DFT results

Mo, (110) surface plane, film 17.9 angstroms in thickness by GGA-PBE => surface energy σ 2.90 J m-2; vs lab value: Mo (Im-3m): mean surface energy 1.96 J/m² (solid-vapor, at the melting point)